Computed values

Compound; Symmetry; System; Method; Remark; Result; expt.
Ti2V2Si3Pd; Pmmm; on the lattice of Ti2V2Si3Ge; PBEsol; -; electronic density of states near the Fermi level (within about 0.2 eV) 0.652 states/eV per atom; -
rhombohedral MoNbTaP3; R3; ε_biax = +1.6% in the (10-10) plane, all other strains zero; PBEsol; -; "electronic density of states near the Fermi level (within about 0.2 eV) 0.447 states/eV per atom; E(ε) − E(0) 12.32 meV per atom; mean in-plane stress σ∥ (positive = tensile) 8.200 GPa"; -
hexagonal HfC; P6_3/mmc; -; LDA; -; electronic density of states near the Fermi level (within about 0.2 eV) 0.089 states/eV per atom; -
Sr2FeSnO6; P4/mmm; -; r2SCAN; doubtful; "electronic density of states near the Fermi level (within about 0.2 eV) 0.075 states/eV per atom; spin polarisation of the electronic states near the Fermi level 41.30 %"; -
hexagonal close-packed Tc; -; at a pressure of 20 GPa; SCAN; -; "electronic density of states near the Fermi level (within about 0.2 eV) 0.885 states/eV per atom; avg. Fermi velocity vF 5.888 10⁵ m/s"; -
CSi3; R3m; -1.2% biaxial strain in the (0001) plane; optB86b-vdW; -; "electronic density of states near the Fermi level (within about 0.2 eV) 0.204 states/eV per atom; avg. Fermi velocity vF 7.148 10⁵ m/s"; -
cubic Cu; Fm-3m; -; optB88-vdW; -; "electronic density of states near the Fermi level (within about 0.2 eV) 0.288 states/eV per atom; avg. Fermi velocity vF 11.46 10⁵ m/s; Voigt–Reuss–Hill shear modulus 54.43 GPa; E_VRH 146.1 GPa; elastic constant C11 190.5 GPa; elastic constant C12 136.0 GPa"; shear modulus 46 GPa (298 K, annealed), Young's modulus 130 GPa (soft), C11 168.4 GPa (fcc), C12 121.4 GPa (A1, single crystal, 298 K, adiabatic)
hexagonal CoCu; P-6m2; -; PBE; doubtful; "electronic density of states near the Fermi level (within about 0.2 eV) 0.979 states/eV per atom; polarization-averaged intraband plasma energy 6.375 eV; Drude plasma energy ħω_p along the c axis 5.571 eV"; -